DFT results

r²SCAN+rVV10 run on triclinic Ta2Mo3S5Se5 (space group P1), point defect Sb_{Mo} (next to 4 S and 2 Se), 1 in 6 finished: cell parameter a = 3.366 angstrom, lattice constant b = 6.608 angstrom, unit cell dimension c = 14.57 angstrom, mean dopant–neighbour distance over the 6 closest atoms = 2.624 angstrom, relative variation of the volume per atom = 3.389 %
r²SCAN run on orthorhombic La2AlSi (space group Pmc21), point defect As_{Si}, 1 in 8 finished: cell parameter a = 4.156 angstrom, lattice constant b = 6.152 angstrom, unit cell dimension c = 8.623 angstrom, mean dopant–neighbour distance over the 2 closest atoms = 2.668 angstrom, relative variation of the volume per atom = -0.111 %
r²SCAN run on rhombohedral CuGaSn2O6 (space group R3), point defect Pb_{Ga}, 1 in 4 finished: cell parameter a = 5.394 angstrom, unit cell dimension c = 14.06 angstrom, mean dopant–neighbour distance over the 6 closest atoms = 2.418 angstrom, relative variation of the volume per atom = 4.010 %
r²SCAN run on trigonal In2AlP3 (space group P3m1), point defect Se_{P} (site 2 of 6), 4.17% Se finished: cell parameter a = 4.080 angstrom, unit cell dimension c = 20.06 angstrom, mean dopant–neighbour distance over the 4 closest atoms = 2.640 angstrom, relative variation of the volume per atom = 0.712 %
r²SCAN run on monoclinic YAgSeTe (space group C2/m) finished: cell parameter a = 7.968 angstrom, lattice constant b = 4.606 angstrom, unit cell dimension c = 12.20 angstrom, crystal density = 6.132 g cm⁻³, ⟨d_NN⟩ = 2.814 angstrom, mean Se–neighbor distance (7 nearest neighbors) = 3.087 angstrom
HSE run on monoclinic BaHf2O5 (space group C2/m), point defect Pb_{Ba} (12-fold site), 1 in 6 finished: cell parameter a = 18.37 angstrom, lattice constant b = 4.091 angstrom, unit cell dimension c = 9.805 angstrom, relative variation of the volume per atom = 0.037 %
HSE run on tetragonal BaLa2PdO5 (space group P4/mbm), point defect P_{O} (6-fold site), 1 in 20 finished: cell parameter a = 6.933 angstrom, unit cell dimension c = 6.013 angstrom, avg. dopant–NN distance = 2.172 angstrom, relative variation of the volume per atom = 3.397 %
r²SCAN run on tetragonal SrPdCuAsSb (space group P4/nmm) finished: cell parameter a = 4.565 angstrom, unit cell dimension c = 10.13 angstrom, crystal density = 7.145 g cm⁻³, ⟨d_NN⟩ = 2.726 angstrom, shortest interatomic distance = 2.512 angstrom
GGA-PBEsol run on tetragonal LiAg2Cl3 (space group I4/mmm) finished: cell parameter a = 3.800 angstrom, unit cell dimension c = 16.12 angstrom, crystal density = 4.694 g cm⁻³, ⟨d_NN⟩ = 2.650 angstrom, mean Li–neighbor distance (6 nearest neighbors) = 2.662 angstrom
HSE run on cubic ordered FrCl0.25Br0.75 (space group Pm-3m), point defect S_{Br}, 1 in 12 finished: cell parameter a = 7.422 angstrom, mean dopant–neighbour distance over the 6 closest atoms = 3.681 angstrom, relative variation of the volume per atom = -0.394 %
r²SCAN run on tetragonal MnAu2Al (space group P4/mmm), point defect Ni_{Mn}, 1 in 8 (remark: not the ground state) finished: cell parameter a = 4.412 angstrom, unit cell dimension c = 3.298 angstrom, mean dopant–neighbour distance over the 12 closest atoms = 2.837 angstrom, relative variation of the volume per atom = -1.158 %
r²SCAN run on tetragonal Ni5Sn7 (space group I4mm) finished: cell parameter a = 8.325 angstrom, unit cell dimension c = 6.289 angstrom
r²SCAN run on hexagonal GaAl2As3 (space group P63mc), point defect Si_{As} (next to 4 Al), 1 in 24 finished: cell parameter a = 3.998 angstrom, unit cell dimension c = 19.83 angstrom, mean dopant–neighbour distance over the 4 closest atoms = 2.440 angstrom, relative variation of the volume per atom = 0.100 %
r²SCAN run on pyrochlore Lu2Ge2O7 finished: cell parameter a = 9.815 angstrom
GGA-PBEsol run on tetragonal ordered PbS0.2Se0.8 (space group I4/m), point defect Ge_{Pb} (next to 2 S and 4 Se), 1 in 15 finished: cell parameter a = 9.527 angstrom, unit cell dimension c = 6.078 angstrom, mean dopant–neighbour distance over the 6 closest atoms = 2.909 angstrom, relative variation of the volume per atom = -0.994 %
r²SCAN+D3(BJ) run on trigonal InSiTe3 (space group P-31m), point defect Be_{Si}, 1 in 6 finished: cell parameter a = 7.052 angstrom, unit cell dimension c = 7.084 angstrom, mean dopant–neighbour distance over the 4 closest atoms = 2.348 angstrom, relative variation of the volume per atom = -2.477 %
HSE run on triclinic K2Bi8Se13 (space group P-1), point defect As_{Bi} (site 2 of 4), 1 in 16 finished: cell parameter a = 4.182 angstrom, lattice constant b = 12.28 angstrom, unit cell dimension c = 13.91 angstrom, mean dopant–neighbour distance over the 6 closest atoms = 2.864 angstrom, relative variation of the volume per atom = -0.243 %
r²SCAN run on rhombohedral Rb4MnBr6 (space group R-3c) finished: cell parameter a = 13.01 angstrom, unit cell dimension c = 16.31 angstrom
r²SCAN run on beta-PdCu, point defect Pt_{Cu}, 12.5% Pt finished: cell parameter a = 3.002 angstrom, mean dopant–neighbour distance over the 8 closest atoms = 2.649 angstrom, relative variation of the volume per atom = 2.237 %
r²SCAN run on MnGaGe (space group P4/nmm), Re substituting for Ge, 1 in 8 finished: cell parameter a = 4.077 angstrom, unit cell dimension c = 5.839 angstrom, mean dopant–neighbour distance over the 9 closest atoms = 2.601 angstrom, relative variation of the volume per atom = 1.506 %
r²SCAN+D3(BJ) run on Zr2SnPtSe8 (space group P3m1), S substituting for Se (site 3 of 8), 1 in 32 finished: cell parameter a = 3.770 angstrom, unit cell dimension c = 23.92 angstrom, mean dopant–neighbour distance over the 3 closest atoms = 2.563 angstrom, relative variation of the volume per atom = -0.275 %
r²SCAN run on monoclinic ordered Y3Sc0.5In0.5N4 (space group P2/m), point defect La_{Y} (site 1 of 4), 1 in 12 finished: cell parameter a = 5.964 angstrom, lattice constant b = 3.433 angstrom, unit cell dimension c = 11.29 angstrom, mean dopant–neighbour distance over the 6 closest atoms = 2.495 angstrom, relative variation of the volume per atom = 1.803 %
r²SCAN run on tetragonal MgCo4Sn6 (space group I-42m) finished: cell parameter a = 6.582 angstrom, unit cell dimension c = 9.344 angstrom, crystal density = 7.976 g cm⁻³, ⟨d_NN⟩ = 2.550 angstrom, shortest interatomic distance = 2.488 angstrom
r²SCAN run on monoclinic ordered Hg0.5Zn0.5S0.75Te0.25 (space group Pm), point defect P_{S} (site 3 of 6), 1 in 12 finished: cell parameter a = 7.138 angstrom, lattice constant b = 4.026 angstrom, unit cell dimension c = 13.68 angstrom, mean dopant–neighbour distance over the 4 closest atoms = 2.405 angstrom, relative variation of the volume per atom = -0.905 %